aqueous-phase [Cu(CN)(H2O)4]+, square pyramidal, doublet, ligand bound by 1 C; ligand, in any protonation state: cyanide by ωB97M-V/SMD//B3LYP-D4 with no outer waters → WBI(Cu–C_ligand) 0.45, minimum copper–water Wiberg bond index 0.06, largest Cu–O(water) Wiberg bond index 0.17